First-principles data

With r2SCAN+rVV10 shifted to the HSE06 gap, we obtain for ScTaS₄ (#10) a refractive index (589 nm, 25° from c) of 3.37, a refractive index at 589 nm in a direction 26° from the a axis of 4.31 and a n (E ∥ b, λ = 589 nm) of 4.54. With DFT (r2SCAN), we obtain for Zr₈Rh₃Cu (#123) an unscreened free-electron (Drude) plasma energy of 3.41 eV, a lowest principal unscreened plasma frequency of 2.20 eV, an energy of the lowest plasmon mode of 13.08 eV, a plasmonic quality factor −ε1/ε2 at 633 nm of 0.02, an opaque-surface solar absorptance α_sol of 39 % and a daylight transmittance of a 10 nm film of 18 %. With DFT (r2SCAN), we obtain for CoPt₉Ga₂ (#123) a density of states at the Fermi energy including spin-orbit interaction of 0.70 per eV per atom. Calculations on Tl3PaS4 (Cmmm) with r2SCAN+rVV10 shifted to the HSE06 gap yield a refractive index at 589 nm for light polarized along a of 3.03, a n (E ∥ b, λ = 589 nm) of 3.29 and a refractive index for 589 nm light polarised parallel to the c-axis of 3.04. Calculations on Ca₂Zn₂Ga (#15) with DFT (r2SCAN) yield a real part ε1 of the complex permittivity for 633 nm light of -13 and an imaginary part of the dielectric constant at a wavelength of 633 nm of 16. Calculations on Ti₄WZn₃ (#123) with DFT (r2SCAN) yield a density of states at the Fermi level of 0.58 per eV per atom. With DFT (r2SCAN), we obtain for NbWCrMn (#216) an ε″ (interband, 0.5 eV) of 81, an ε″ (interband, 0.75 eV) of 38, an ε″ (interband, 1 eV) of 34, an ε″ (interband, 1.25 eV) of 49, an ε″ (interband, 1.5 eV) of 64 and an ε″ (interband, 2 eV) of 41. Calculations on Mg2Pd3As2 (C2/m) with DFT (r2SCAN) yield a reflectance (λ = 450 nm) of 43 %, a reflectance (λ = 550 nm) of 50 %, a reflectance (λ = 633 nm) of 50 % and a reflectance (λ = 650 nm) of 50 %. With DFT (r2SCAN), we obtain for TaRhGa (#187) a density of states at the Fermi energy including spin-orbit interaction of 0.39 per eV per atom. Calculations on Pd₅PtCu₂ (#55) with DFT (r2SCAN) yield an ε″ (interband, 3 eV) of 9.9 and an ε″ (interband, 5 eV) of 4.8. With DFT (r2SCAN), we obtain for DyPtAs (#194) a density of states at the Fermi level of 0.22 per eV per atom. Calculations on C₁₂H₁₀Li₂N₄O₁₀ (#11) with r2SCAN+rVV10 yield an avg. Bader charge (Li) of 0.91 e, an avg. Bader charge (C) of 0.96 e, an avg. Bader charge (O) of -1.27 e, an avg. Bader charge (N) of -1.29 e and an avg. Bader charge (H) of 0.44 e.